Formula & Symmetry & System & Theory & Calculated E_gap [eV] \\
\hline
RbCuS & Cmcm & - & r2SCANh & 2.62 \\
Ga2TeS & R3m & - & r2SCAN+D3(BJ) & 0.97 \\
Na2CdGeTe2Se2 & #5 & keeping the Ag2CdGeTe2Se2 lattice & BLYP+D3(BJ) & 0.79 \\
Fr3CsPt2H4 & #38 & - & r2SCAN+SOC & 1.27 \\